Relaxed structures from a DFT study of Co(CO)4 adsorbed on Co/Si-terminated CoSi(100) precovered with 6.8 Cl per nm²

They can include metastable forms and reference structures, such as a clean host or a free molecule. Learned potentials proposed many of the starting structures, and made any amorphous part.

A slab (C4Cl8Co49O4Si48), relaxed in rev-vdW-DF2 with the first 48 atoms held:
113
Lattice="12.4992 0 0 -3.1248 9.3744 0 0 0 25" pbc="T T F"
Co 0 2.219 6
Co 6.25 2.219 6
Co 3.125 5.344 6
Co 9.374 5.344 6
Co 0 8.469 6
Co 6.25 8.469 6
Si 0.983 0 6.055
Si 7.232 0 6.055
Si 4.107 3.125 6.055
Si 10.357 3.125 6.055
Si 0.983 6.25 6.055
Si 7.232 6.25 6.055
Si 4.687 0.58 6.874
Si 10.937 0.58 6.874
Co 2.468 1.562 6.929
Co 8.718 1.562 6.929
Si 1.562 3.704 6.874
Si 7.812 3.704 6.874
Co -0.657 4.687 6.929
Co 5.593 4.687 6.929
Si -1.562 6.829 6.874
Si 4.687 6.829 6.874
Co 2.468 7.812 6.929
Co 8.718 7.812 6.929
Co 4.687 2.468 8.21
Co 10.937 2.468 8.21
Co 1.562 5.593 8.21
Co 7.812 5.593 8.21
Co -1.562 8.718 8.21
Co 4.687 8.718 8.21
Si 0.58 1.562 8.264
Si 6.829 1.562 8.264
Si 3.704 4.687 8.264
Si 9.954 4.687 8.264
Si 0.58 7.812 8.264
Si 6.829 7.812 8.264
Co 5.344 0 9.139
Co 11.594 0 9.139
Si 3.125 0.983 9.084
Si 9.374 0.983 9.084
Co 2.219 3.125 9.139
Co 8.469 3.125 9.139
Si 0 4.107 9.084
Si 6.25 4.107 9.084
Co -0.906 6.25 9.139
Co 5.344 6.25 9.139
Si 3.125 7.232 9.084
Si 9.374 7.232 9.084
Co 0.024 2.209 10.406
Co 6.261 2.247 10.411
Co 3.111 5.344 10.435
Co 9.371 5.346 10.439
Co 0.023 8.47 10.408
Co 6.265 8.456 10.418
Si 4.104 3.141 10.492
Si 10.361 3.119 10.464
Si 7.221 6.223 10.538
Si 0.989 6.256 10.497
Si -2.129 9.358 10.475
Si 4.105 9.357 10.47
Si 10.976 0.525 11.296
Si 4.696 0.568 11.306
Co 2.482 1.516 11.333
Co 8.741 1.513 11.298
Si 1.578 3.648 11.309
Si 7.837 3.696 11.319
Co -0.65 4.677 11.329
Si -1.531 6.799 11.311
Co 2.489 7.794 11.326
Co 5.623 4.668 11.377
Si 4.637 6.799 11.37
Co 8.748 7.758 11.371
Co 10.956 2.416 12.531
Co 4.68 2.482 12.565
Co -1.479 8.693 12.56
Co 4.756 8.754 12.577
Si 6.811 1.62 12.687
Co 1.496 5.501 12.664
Si 6.836 7.805 12.722
Si 0.61 1.483 12.795
Si 10.008 4.613 12.782
Si 3.7 4.709 12.817
Co 7.828 5.535 12.756
Si 0.655 7.859 12.769
Co 2.235 2.993 13.438
Co 8.492 3.01 13.386
Co 5.365 6.187 13.449
Co 2.31 9.372 13.401
Si 9.489 0.879 13.513
Si -0.023 3.878 13.462
Si 9.529 7.196 13.539
Co 8.501 9.259 13.51
Co -0.879 6.188 13.574
Si 3.271 0.904 13.694
Si 6.27 3.952 13.677
Si 3.74 7.78 14.346
C 1.674 5.932 14.446
Cl 8.341 6.096 15.04
O 2.51 6.678 15.034
Cl 8.818 1.821 15.376
C -1.051 6.477 15.364
Co 0.375 4.988 15.514
Cl 11.764 0.153 15.646
Cl 2.035 3.359 15.639
Cl 2.947 9.365 15.65
Cl 2.837 0.358 15.684
Cl 5.858 3.605 15.722
Cl 5.242 6.917 15.678
O -1.542 7.012 16.286
C -0.835 3.957 16.419
C 0.966 5.82 17.024
O 10.957 3.351 17.081
O 1.353 6.313 17.978

A slab (C4Cl8Co49O4Si48), relaxed in rev-vdW-DF2 with the first 48 atoms held:
113
Lattice="12.4992 0 0 -3.1248 9.3744 0 0 0 25" pbc="T T F"
Co 0 2.219 6
Co 6.25 2.219 6
Co 3.125 5.344 6
Co 9.374 5.344 6
Co 0 8.469 6
Co 6.25 8.469 6
Si 0.983 0 6.055
Si 7.232 0 6.055
Si 4.107 3.125 6.055
Si 10.357 3.125 6.055
Si 0.983 6.25 6.055
Si 7.232 6.25 6.055
Si 4.687 0.58 6.874
Si 10.937 0.58 6.874
Co 2.468 1.562 6.929
Co 8.718 1.562 6.929
Si 1.562 3.704 6.874
Si 7.812 3.704 6.874
Co -0.657 4.687 6.929
Co 5.593 4.687 6.929
Si -1.562 6.829 6.874
Si 4.687 6.829 6.874
Co 2.468 7.812 6.929
Co 8.718 7.812 6.929
Co 4.687 2.468 8.21
Co 10.937 2.468 8.21
Co 1.562 5.593 8.21
Co 7.812 5.593 8.21
Co -1.562 8.718 8.21
Co 4.687 8.718 8.21
Si 0.58 1.562 8.264
Si 6.829 1.562 8.264
Si 3.704 4.687 8.264
Si 9.954 4.687 8.264
Si 0.58 7.812 8.264
Si 6.829 7.812 8.264
Co 5.344 0 9.139
Co 11.594 0 9.139
Si 3.125 0.983 9.084
Si 9.374 0.983 9.084
Co 2.219 3.125 9.139
Co 8.469 3.125 9.139
Si 0 4.107 9.084
Si 6.25 4.107 9.084
Co -0.906 6.25 9.139
Co 5.344 6.25 9.139
Si 3.125 7.232 9.084
Si 9.374 7.232 9.084
Co 0.014 2.211 10.412
Co 6.263 2.229 10.407
Co 3.109 5.346 10.421
Co 9.412 5.356 10.415
Co 0.024 8.483 10.416
Co 6.269 8.478 10.413
Si 0.989 0.005 10.505
Si 4.101 3.123 10.505
Si 10.364 3.105 10.49
Si 7.236 6.249 10.461
Si 0.985 6.258 10.493
Si 4.108 9.358 10.486
Si 10.964 0.534 11.345
Si 4.707 0.579 11.322
Co 8.742 1.522 11.322
Si 1.569 3.642 11.307
Si 7.833 3.671 11.302
Co 5.599 4.676 11.302
Si -1.506 6.8 11.305
Co 2.488 7.793 11.329
Co 2.494 1.517 11.371
Co -0.666 4.668 11.351
Si 4.643 6.79 11.358
Co 8.742 7.783 11.373
Co 7.862 5.566 12.513
Co 10.93 2.397 12.595
Co 4.743 2.512 12.607
Co 1.523 5.505 12.628
Co -1.497 8.668 12.576
Co 4.759 8.704 12.583
Si 6.861 1.574 12.721
Si 6.835 7.793 12.728
Si 9.982 4.616 12.847
Si 3.72 4.732 12.81
Si 0.648 7.876 12.772
Si 0.637 1.475 12.988
Co 2.272 3.023 13.425
Co 8.49 3.008 13.432
Co 2.329 9.358 13.406
Si -0.002 3.887 13.455
Si 6.341 4.06 13.53
Co 5.41 6.142 13.466
Si 9.51 7.045 13.483
Co -0.847 6.192 13.591
Co 8.513 9.24 13.556
Si 3.315 0.941 13.722
Si 9.428 0.873 13.731
Si 3.756 7.705 14.342
C 1.65 5.912 14.423
O 2.478 6.667 15.016
Cl -0.091 1.105 15.25
Cl 8.422 7.426 15.306
Cl 7.377 3.497 15.434
C -0.964 6.523 15.374
Co 0.382 4.963 15.514
Cl 2.171 3.47 15.639
Cl 3.016 0.445 15.749
Cl 5.195 6.626 15.687
Cl 3.013 9.289 15.652
Cl 9.239 0.654 15.829
C -0.948 4 16.316
O -1.383 7.109 16.298
O 10.654 3.523 16.842
C 0.976 5.758 17.052
O 1.37 6.22 18.019

A slab (C4Cl8Co49O4Si48, net moment 0.8 μB), relaxed in rev-vdW-DF2 with the first 48 atoms held:
113
Lattice="12.4992 0 0 -3.1248 9.3744 0 0 0 25" pbc="T T F"
Co 0 2.219 6
Co 6.25 2.219 6
Co 3.125 5.344 6
Co 9.374 5.344 6
Co 0 8.469 6
Co 6.25 8.469 6
Si 0.983 0 6.055
Si 7.232 0 6.055
Si 4.107 3.125 6.055
Si 10.357 3.125 6.055
Si 0.983 6.25 6.055
Si 7.232 6.25 6.055
Si 4.687 0.58 6.874
Si 10.937 0.58 6.874
Co 2.468 1.562 6.929
Co 8.718 1.562 6.929
Si 1.562 3.704 6.874
Si 7.812 3.704 6.874
Co -0.657 4.687 6.929
Co 5.593 4.687 6.929
Si -1.562 6.829 6.874
Si 4.687 6.829 6.874
Co 2.468 7.812 6.929
Co 8.718 7.812 6.929
Co 4.687 2.468 8.21
Co 10.937 2.468 8.21
Co 1.562 5.593 8.21
Co 7.812 5.593 8.21
Co -1.562 8.718 8.21
Co 4.687 8.718 8.21
Si 0.58 1.562 8.264
Si 6.829 1.562 8.264
Si 3.704 4.687 8.264
Si 9.954 4.687 8.264
Si 0.58 7.812 8.264
Si 6.829 7.812 8.264
Co 5.344 0 9.139
Co 11.594 0 9.139
Si 3.125 0.983 9.084
Si 9.374 0.983 9.084
Co 2.219 3.125 9.139
Co 8.469 3.125 9.139
Si 0 4.107 9.084
Si 6.25 4.107 9.084
Co -0.906 6.25 9.139
Co 5.344 6.25 9.139
Si 3.125 7.232 9.084
Si 9.374 7.232 9.084
Co 0.017 2.215 10.402
Co 6.264 2.243 10.418
Co 3.107 5.337 10.441
Co 9.383 5.329 10.442
Co 0.032 8.468 10.406
Co 6.259 8.474 10.414
Si 7.227 0.002 10.483
Si 4.102 3.136 10.482
Si 10.356 3.121 10.473
Si 7.226 6.218 10.519
Si 0.994 6.251 10.507
Si -2.13 9.363 10.464
Si 10.971 0.542 11.275
Si 4.7 0.555 11.308
Co 2.472 1.517 11.335
Si 1.585 3.656 11.309
Si 7.817 3.716 11.344
Co -0.623 4.689 11.324
Si -1.526 6.807 11.292
Co 8.753 7.741 11.324
Co 2.484 7.791 11.334
Co 8.707 1.574 11.382
Co 5.63 4.656 11.354
Si 4.642 6.789 11.363
Co 4.654 2.463 12.549
Co -1.49 8.691 12.532
Co 10.931 2.435 12.555
Co 4.748 8.726 12.572
Si 6.798 1.646 12.731
Co 1.464 5.504 12.732
Co 7.895 5.591 12.723
Si 6.838 7.783 12.702
Si 0.604 1.485 12.797
Si 10.039 4.63 12.772
Si 3.698 4.719 12.794
Si 0.646 7.848 12.781
Co 2.235 2.992 13.442
Si -0.042 3.858 13.43
Co 5.404 6.16 13.448
Co 8.474 9.295 13.386
Co 2.307 9.369 13.41
Si 9.496 0.829 13.489
Si 9.528 7.213 13.518
Co 8.43 3.14 13.567
Co -0.92 6.184 13.59
Si 3.251 0.871 13.672
Si 6.1 3.951 13.722
Si 3.827 7.818 14.378
C 1.8 5.958 14.454
Cl 8.414 4.863 15.061
O 2.635 6.672 15.058
Cl 8.86 1.581 15.409
Co 0.506 4.937 15.438
C -1.089 6.337 15.378
Cl 8.7 8.194 15.375
Cl 2.733 0.263 15.646
Cl 2.207 3.355 15.644
Cl 5.585 3.435 15.717
Cl 5.365 6.914 15.67
Cl 2.92 9.337 15.677
C -0.613 3.756 16.264
O -1.562 6.709 16.384
O 11.289 2.985 16.862
C 1.01 5.777 16.972
O 1.342 6.264 17.95

A slab (C4Cl8Co49O4Si48, net moment 0.6 μB), relaxed in rev-vdW-DF2 with the first 48 atoms held:
113
Lattice="12.4992 0 0 -3.1248 9.3744 0 0 0 25" pbc="T T F"
Co 0 2.219 6
Co 6.25 2.219 6
Co 3.125 5.344 6
Co 9.374 5.344 6
Co 0 8.469 6
Co 6.25 8.469 6
Si 0.983 0 6.055
Si 7.232 0 6.055
Si 4.107 3.125 6.055
Si 10.357 3.125 6.055
Si 0.983 6.25 6.055
Si 7.232 6.25 6.055
Si 4.687 0.58 6.874
Si 10.937 0.58 6.874
Co 2.468 1.562 6.929
Co 8.718 1.562 6.929
Si 1.562 3.704 6.874
Si 7.812 3.704 6.874
Co -0.657 4.687 6.929
Co 5.593 4.687 6.929
Si -1.562 6.829 6.874
Si 4.687 6.829 6.874
Co 2.468 7.812 6.929
Co 8.718 7.812 6.929
Co 4.687 2.468 8.21
Co 10.937 2.468 8.21
Co 1.562 5.593 8.21
Co 7.812 5.593 8.21
Co -1.562 8.718 8.21
Co 4.687 8.718 8.21
Si 0.58 1.562 8.264
Si 6.829 1.562 8.264
Si 3.704 4.687 8.264
Si 9.954 4.687 8.264
Si 0.58 7.812 8.264
Si 6.829 7.812 8.264
Co 5.344 0 9.139
Co 11.594 0 9.139
Si 3.125 0.983 9.084
Si 9.374 0.983 9.084
Co 2.219 3.125 9.139
Co 8.469 3.125 9.139
Si 0 4.107 9.084
Si 6.25 4.107 9.084
Co -0.906 6.25 9.139
Co 5.344 6.25 9.139
Si 3.125 7.232 9.084
Si 9.374 7.232 9.084
Co 0.002 2.208 10.438
Co 6.261 2.227 10.429
Co 9.382 5.333 10.431
Co 3.164 5.366 10.389
Co 0.014 8.465 10.4
Co 6.278 8.49 10.421
Si 7.234 0.021 10.47
Si 4.116 3.131 10.479
Si 10.353 3.11 10.532
Si 0.993 6.25 10.46
Si 7.237 6.25 10.487
Si -2.142 9.373 10.47
Si 4.676 0.552 11.318
Si 10.962 0.591 11.324
Co 2.499 1.536 11.321
Si 1.612 3.676 11.287
Si 7.796 3.689 11.35
Co -0.619 4.62 11.336
Si -1.538 6.786 11.276
Si 4.72 6.815 11.284
Co 8.74 1.571 11.401
Co 5.576 4.675 11.368
Co 2.449 7.816 11.373
Co 8.707 7.81 11.384
Co 1.638 5.578 12.505
Co -1.574 8.699 12.53
Co 4.664 8.704 12.531
Co 4.678 2.435 12.562
Co 7.808 5.586 12.577
Si 6.797 1.564 12.742
Co 10.983 2.468 12.732
Si 0.54 7.809 12.747
Si 0.665 1.519 12.762
Si 9.941 4.651 12.807
Si 6.82 7.801 12.777
Si 3.75 4.675 12.911
Co -0.882 6.149 13.36
Co 11.562 0.01 13.536
Si 9.361 0.761 13.495
Co 2.28 3.032 13.459
Si 0.205 4.085 13.512
Co 5.369 6.239 13.509
Si 3.23 7.112 13.469
Si 9.528 7.089 13.5
Co 2.181 9.351 13.549
Co 8.383 3.109 13.629
Si 3.063 0.802 13.683
Si 6.227 4.061 13.651
Cl 11.638 1.779 15
C 3.428 3.801 15.211
Cl 5.381 1.327 15.279
Cl 8.912 4.46 15.318
C 5.563 6.695 15.299
Cl 8.546 1.288 15.381
Cl -0.317 5.075 15.412
Cl 2.312 7.537 15.358
Cl 8.788 7.852 15.373
O 2.416 3.262 15.543
Cl 2.375 0.243 15.612
Co 4.895 4.833 15.561
O 5.84 7.564 16.039
C 6.083 3.999 16.591
C 4.023 5.505 16.97
O 6.696 3.457 17.399
O 3.522 5.824 17.951

A slab (C4Cl8Co49O4Si48), relaxed in rev-vdW-DF2 with the first 48 atoms held:
113
Lattice="12.4992 0 0 -3.1248 9.3744 0 0 0 25" pbc="T T F"
Co 0 2.219 6
Co 6.25 2.219 6
Co 3.125 5.344 6
Co 9.374 5.344 6
Co 0 8.469 6
Co 6.25 8.469 6
Si 0.983 0 6.055
Si 7.232 0 6.055
Si 4.107 3.125 6.055
Si 10.357 3.125 6.055
Si 0.983 6.25 6.055
Si 7.232 6.25 6.055
Si 4.687 0.58 6.874
Si 10.937 0.58 6.874
Co 2.468 1.562 6.929
Co 8.718 1.562 6.929
Si 1.562 3.704 6.874
Si 7.812 3.704 6.874
Co -0.657 4.687 6.929
Co 5.593 4.687 6.929
Si -1.562 6.829 6.874
Si 4.687 6.829 6.874
Co 2.468 7.812 6.929
Co 8.718 7.812 6.929
Co 4.687 2.468 8.21
Co 10.937 2.468 8.21
Co 1.562 5.593 8.21
Co 7.812 5.593 8.21
Co -1.562 8.718 8.21
Co 4.687 8.718 8.21
Si 0.58 1.562 8.264
Si 6.829 1.562 8.264
Si 3.704 4.687 8.264
Si 9.954 4.687 8.264
Si 0.58 7.812 8.264
Si 6.829 7.812 8.264
Co 5.344 0 9.139
Co 11.594 0 9.139
Si 3.125 0.983 9.084
Si 9.374 0.983 9.084
Co 2.219 3.125 9.139
Co 8.469 3.125 9.139
Si 0 4.107 9.084
Si 6.25 4.107 9.084
Co -0.906 6.25 9.139
Co 5.344 6.25 9.139
Si 3.125 7.232 9.084
Si 9.374 7.232 9.084
Co 0.024 2.212 10.403
Co 6.267 2.251 10.413
Co 3.11 5.346 10.437
Co 9.371 5.332 10.44
Co 0.018 8.469 10.413
Co 6.257 8.46 10.404
Si 4.103 3.141 10.491
Si 10.364 3.115 10.464
Si 7.222 6.212 10.526
Si 0.988 6.257 10.501
Si -2.131 9.36 10.477
Si 4.102 9.367 10.478
Si 10.961 0.523 11.29
Si 4.695 0.57 11.304
Co 2.481 1.518 11.339
Co 8.73 1.544 11.291
Si 1.577 3.651 11.312
Si 7.844 3.685 11.343
Co -0.65 4.667 11.331
Si -1.534 6.788 11.316
Co 8.756 7.733 11.343
Co 2.491 7.799 11.333
Co 5.621 4.665 11.378
Si 4.638 6.81 11.364
Co 10.966 2.407 12.532
Co 4.689 2.48 12.557
Co -1.485 8.69 12.563
Co 4.762 8.769 12.591
Si 6.831 1.626 12.727
Co 1.486 5.513 12.677
Co 7.818 5.512 12.743
Si 6.832 7.799 12.67
Si 0.627 1.481 12.827
Si 10 4.596 12.795
Si 3.694 4.731 12.807
Si 0.645 7.86 12.763
Co 5.426 0.018 13.398
Co 2.252 3.008 13.437
Co 5.359 6.208 13.443
Co 8.522 9.246 13.404
Si 9.493 0.862 13.542
Co 8.54 2.93 13.492
Si -0.018 3.872 13.464
Si 9.527 7.203 13.54
Co -0.9 6.15 13.578
Si 3.264 0.906 13.695
Si 6.228 3.965 13.674
C 1.669 5.981 14.446
Si 3.748 7.824 14.36
Cl 8.288 6.171 15.014
O 2.477 6.758 15.031
Cl 10.618 0.225 15.402
C -1.084 6.399 15.377
Co 0.406 4.997 15.518
Cl 6.18 0.083 15.645
Cl 8.767 2.975 15.632
Cl 2.132 3.416 15.635
Cl 2.815 0.333 15.688
Cl 5.614 3.608 15.657
Cl 5.193 6.873 15.685
O -1.605 6.918 16.294
C -0.607 3.809 16.494
C 0.963 5.865 17.016
O 11.483 3.041 17.232
O 1.323 6.386 17.966

A slab (C4Cl8Co49O4Si48, net moment 0.7 μB), relaxed in rev-vdW-DF2 with the first 48 atoms held:
113
Lattice="12.4992 0 0 -3.1248 9.3744 0 0 0 25" pbc="T T F"
Co 0 2.219 6
Co 6.25 2.219 6
Co 3.125 5.344 6
Co 9.374 5.344 6
Co 0 8.469 6
Co 6.25 8.469 6
Si 0.983 0 6.055
Si 7.232 0 6.055
Si 4.107 3.125 6.055
Si 10.357 3.125 6.055
Si 0.983 6.25 6.055
Si 7.232 6.25 6.055
Si 4.687 0.58 6.874
Si 10.937 0.58 6.874
Co 2.468 1.562 6.929
Co 8.718 1.562 6.929
Si 1.562 3.704 6.874
Si 7.812 3.704 6.874
Co -0.657 4.687 6.929
Co 5.593 4.687 6.929
Si -1.562 6.829 6.874
Si 4.687 6.829 6.874
Co 2.468 7.812 6.929
Co 8.718 7.812 6.929
Co 4.687 2.468 8.21
Co 10.937 2.468 8.21
Co 1.562 5.593 8.21
Co 7.812 5.593 8.21
Co -1.562 8.718 8.21
Co 4.687 8.718 8.21
Si 0.58 1.562 8.264
Si 6.829 1.562 8.264
Si 3.704 4.687 8.264
Si 9.954 4.687 8.264
Si 0.58 7.812 8.264
Si 6.829 7.812 8.264
Co 5.344 0 9.139
Co 11.594 0 9.139
Si 3.125 0.983 9.084
Si 9.374 0.983 9.084
Co 2.219 3.125 9.139
Co 8.469 3.125 9.139
Si 0 4.107 9.084
Si 6.25 4.107 9.084
Co -0.906 6.25 9.139
Co 5.344 6.25 9.139
Si 3.125 7.232 9.084
Si 9.374 7.232 9.084
Co 0.021 2.214 10.417
Co 6.27 2.213 10.415
Co 3.143 5.353 10.411
Co 9.396 5.353 10.41
Co 0.013 8.474 10.423
Co 6.265 8.475 10.421
Si 4.114 3.112 10.47
Si 10.365 3.111 10.472
Si 0.986 6.254 10.476
Si 7.237 6.253 10.473
Si -2.139 9.358 10.514
Si 4.111 9.358 10.509
Si 4.696 0.553 11.323
Si 10.948 0.551 11.327
Co 8.724 1.549 11.33
Co 2.472 1.551 11.334
Si 1.581 3.671 11.311
Si 7.832 3.669 11.307
Co -0.648 4.644 11.318
Co 5.601 4.642 11.316
Si -1.551 6.815 11.336
Si 4.697 6.813 11.333
Co 2.495 7.782 11.347
Co 8.748 7.78 11.348
Co 1.58 5.574 12.539
Co 7.829 5.569 12.53
Co 4.732 2.48 12.562
Co 10.982 2.478 12.566
Co 4.731 8.738 12.648
Co -1.518 8.738 12.659
Si 0.597 1.521 12.847
Si 6.848 1.523 12.834
Si 3.682 4.683 12.752
Si 9.931 4.677 12.751
Si 0.592 7.756 12.788
Si 6.839 7.756 12.776
Co -0.89 6.152 13.421
Co 5.365 6.15 13.414
Co 2.241 9.274 13.436
Co 8.486 9.268 13.443
Si 3.219 0.92 13.546
Co 2.249 3.006 13.534
Co 8.497 3 13.53
Si 0.112 4.01 13.523
Si 6.365 4.007 13.523
Si 9.463 0.915 13.552
Si 9.499 7.146 13.714
Si 3.263 7.157 13.72
Cl 10.507 0.327 15.421
Cl 4.327 0.373 15.424
Cl -0.613 4.886 15.402
Cl 5.645 4.873 15.39
Cl 2.399 3.225 15.668
Cl 8.605 3.15 15.673
Cl 8.912 6.68 15.693
Cl 2.787 6.785 15.743
O 1.108 0.22 16.632
C -1.415 8.805 17.211
Co -0.512 7.613 18.209
C 0.624 6.216 18.308
O 1.33 5.324 18.451
C -1.948 6.726 18.787
C 0.529 8.802 19.041
O 9.634 6.179 19.211
O 4.289 0.189 19.622

A slab (C4Cl8Co49O4Si48, net moment 0.8 μB), relaxed in rev-vdW-DF2 with the first 48 atoms held:
113
Lattice="12.4992 0 0 -3.1248 9.3744 0 0 0 25" pbc="T T F"
Co 0 2.219 6
Co 6.25 2.219 6
Co 3.125 5.344 6
Co 9.374 5.344 6
Co 0 8.469 6
Co 6.25 8.469 6
Si 0.983 0 6.055
Si 7.232 0 6.055
Si 4.107 3.125 6.055
Si 10.357 3.125 6.055
Si 0.983 6.25 6.055
Si 7.232 6.25 6.055
Si 4.687 0.58 6.874
Si 10.937 0.58 6.874
Co 2.468 1.562 6.929
Co 8.718 1.562 6.929
Si 1.562 3.704 6.874
Si 7.812 3.704 6.874
Co -0.657 4.687 6.929
Co 5.593 4.687 6.929
Si -1.562 6.829 6.874
Si 4.687 6.829 6.874
Co 2.468 7.812 6.929
Co 8.718 7.812 6.929
Co 4.687 2.468 8.21
Co 10.937 2.468 8.21
Co 1.562 5.593 8.21
Co 7.812 5.593 8.21
Co -1.562 8.718 8.21
Co 4.687 8.718 8.21
Si 0.58 1.562 8.264
Si 6.829 1.562 8.264
Si 3.704 4.687 8.264
Si 9.954 4.687 8.264
Si 0.58 7.812 8.264
Si 6.829 7.812 8.264
Co 5.344 0 9.139
Co 11.594 0 9.139
Si 3.125 0.983 9.084
Si 9.374 0.983 9.084
Co 2.219 3.125 9.139
Co 8.469 3.125 9.139
Si 0 4.107 9.084
Si 6.25 4.107 9.084
Co -0.906 6.25 9.139
Co 5.344 6.25 9.139
Si 3.125 7.232 9.084
Si 9.374 7.232 9.084
Co 0.019 2.217 10.404
Co 6.263 2.241 10.417
Co 3.106 5.334 10.448
Co 9.385 5.327 10.441
Co 0.033 8.467 10.407
Co 6.257 8.473 10.413
Si 7.225 0.002 10.482
Si 4.102 3.135 10.482
Si 10.355 3.121 10.47
Si 0.995 6.249 10.513
Si 7.226 6.217 10.517
Si -2.128 9.365 10.462
Si 10.97 0.54 11.273
Si 4.7 0.553 11.309
Co 2.47 1.519 11.34
Si 1.592 3.66 11.313
Si 7.816 3.715 11.342
Co -0.617 4.694 11.322
Si -1.528 6.81 11.286
Co 8.752 7.742 11.319
Co 2.481 7.787 11.34
Co 8.705 1.573 11.379
Co 5.631 4.656 11.351
Si 4.643 6.789 11.364
Co 10.924 2.429 12.549
Co -1.49 8.69 12.531
Co 4.65 2.464 12.551
Co 4.748 8.728 12.572
Si 6.796 1.65 12.729
Co 7.897 5.593 12.722
Si 6.839 7.784 12.698
Si 0.605 1.479 12.8
Si 10.036 4.625 12.765
Si 3.706 4.715 12.79
Co 1.454 5.504 12.771
Si 0.645 7.848 12.788
Co 5.43 0.003 13.411
Si -0.058 3.843 13.405
Co 5.413 6.158 13.446
Co 8.472 9.293 13.385
Si 9.493 0.828 13.488
Co 2.23 2.996 13.458
Si 9.519 7.217 13.512
Co 8.429 3.138 13.563
Co -0.936 6.181 13.585
Si 3.247 0.864 13.669
Si 6.099 3.949 13.723
Si 3.861 7.855 14.393
C 1.861 5.982 14.451
Cl 8.409 4.871 15.048
O 2.685 6.692 15.065
Cl 8.868 1.59 15.41
Co 0.58 4.909 15.375
C -1.135 6.319 15.351
Cl 8.71 8.198 15.379
Cl 2.727 0.24 15.642
Cl 2.289 3.351 15.655
Cl 5.606 3.441 15.726
Cl 5.398 6.938 15.669
Cl 2.93 9.355 15.685
C -0.528 3.7 16.176
O -1.579 6.622 16.39
O 11.39 2.918 16.776
C 1.012 5.771 16.913
O 1.306 6.282 17.89

A slab (C4Cl8Co49O4Si48), relaxed in rev-vdW-DF2 with the first 48 atoms held:
113
Lattice="12.4992 0 0 -3.1248 9.3744 0 0 0 25" pbc="T T F"
Co 0 2.219 6
Co 6.25 2.219 6
Co 3.125 5.344 6
Co 9.374 5.344 6
Co 0 8.469 6
Co 6.25 8.469 6
Si 0.983 0 6.055
Si 7.232 0 6.055
Si 4.107 3.125 6.055
Si 10.357 3.125 6.055
Si 0.983 6.25 6.055
Si 7.232 6.25 6.055
Si 4.687 0.58 6.874
Si 10.937 0.58 6.874
Co 2.468 1.562 6.929
Co 8.718 1.562 6.929
Si 1.562 3.704 6.874
Si 7.812 3.704 6.874
Co -0.657 4.687 6.929
Co 5.593 4.687 6.929
Si -1.562 6.829 6.874
Si 4.687 6.829 6.874
Co 2.468 7.812 6.929
Co 8.718 7.812 6.929
Co 4.687 2.468 8.21
Co 10.937 2.468 8.21
Co 1.562 5.593 8.21
Co 7.812 5.593 8.21
Co -1.562 8.718 8.21
Co 4.687 8.718 8.21
Si 0.58 1.562 8.264
Si 6.829 1.562 8.264
Si 3.704 4.687 8.264
Si 9.954 4.687 8.264
Si 0.58 7.812 8.264
Si 6.829 7.812 8.264
Co 5.344 0 9.139
Co 11.594 0 9.139
Si 3.125 0.983 9.084
Si 9.374 0.983 9.084
Co 2.219 3.125 9.139
Co 8.469 3.125 9.139
Si 0 4.107 9.084
Si 6.25 4.107 9.084
Co -0.906 6.25 9.139
Co 5.344 6.25 9.139
Si 3.125 7.232 9.084
Si 9.374 7.232 9.084
Co 0.03 2.213 10.402
Co 6.247 2.247 10.411
Si 10.362 3.114 10.447
Co 3.111 5.349 10.448
Co 9.38 5.336 10.434
Co 0.025 8.478 10.41
Co 6.255 8.453 10.414
Si 4.096 3.153 10.5
Si 0.986 6.245 10.529
Si 7.225 6.221 10.528
Si -2.126 9.366 10.476
Si 4.095 9.357 10.468
Si 10.975 0.508 11.284
Si 4.686 0.572 11.314
Co 8.729 1.51 11.286
Si 1.578 3.672 11.317
Si 7.837 3.692 11.311
Co -0.623 4.65 11.33
Si -1.536 6.795 11.292
Co 2.483 7.791 11.34
Co 2.461 1.544 11.378
Co 5.63 4.675 11.369
Si 4.635 6.805 11.389
Co 8.753 7.75 11.352
Co 10.939 2.387 12.488
Co 4.665 2.504 12.577
Co -1.482 8.69 12.551
Co 4.762 8.774 12.581
Si 6.802 1.64 12.678
Co 1.506 5.504 12.747
Co 7.844 5.531 12.736
Si 6.85 7.804 12.698
Si 0.606 1.46 12.823
Si 10.005 4.606 12.755
Si 3.736 4.718 12.836
Si 0.655 7.847 12.775
Co 5.407 0.049 13.414
Co 8.495 3.003 13.376
Co 5.42 6.196 13.445
Si 9.489 0.873 13.51
Si -0.099 3.766 13.508
Co -0.9 6.152 13.487
Si 9.549 7.175 13.546
Co 8.495 9.226 13.504
Co 2.251 3.039 13.556
Si 3.228 0.903 13.689
Si 6.288 3.97 13.669
C 1.935 6.055 14.444
Si 3.882 7.983 14.431
Cl 8.399 6.021 15.024
O 2.74 6.809 15.048
Co 0.705 5.021 15.176
C 2.588 3.159 15.3
C -0.88 6.298 15.318
Cl 8.836 1.821 15.374
Cl 2.701 0.172 15.61
Cl 6.06 0.12 15.682
Cl -0.717 3.281 15.705
Cl 5.984 3.718 15.743
Cl 5.408 7.099 15.681
Cl 8.531 9.267 15.655
O -1.35 6.666 16.326
O 2.966 3.139 16.391
C 1.209 5.344 16.86
O 1.51 5.578 17.938
